Computed values

monoclinic Zn2SeCl2 [#5] by r²SCAN+rVV10, averaged at 300 K => mean hole mass 0.90 mₑ
trigonal ZnPtTeO6 [#149] by HSE06 with spin-orbit coupling => spin splitting at the conduction edge in HSE06 0.000 meV, band gap with spin-orbit coupling in HSE06 3.23 eV, spin splitting at the valence edge in HSE06 7 meV, Rashba coefficient of the conduction edge in HSE06 0.01 eV Å, excess of the least direct gap over the band gap with spin-orbit coupling in HSE06 0.45 eV, valley splitting of the valence edge in HSE06 7 meV
rhombohedral Be3ZnPo4 [#160] by DFT (r2SCAN) (remark: without LO-TO splitting) => highest zone-center phonon frequency 458 cm-1
orthorhombic Cd2SbI [#33] by r²SCAN+rVV10 => density-of-states mass of the electrons 0.12 mₑ, electron mass in the lightest direction 0.11 mₑ, electron mass in the heaviest direction 0.13 mₑ, electrons' distance to the next band at their edge 0.77 eV, density-of-states mass of the holes 1.99 mₑ, hole mass in the lightest direction 0.48 mₑ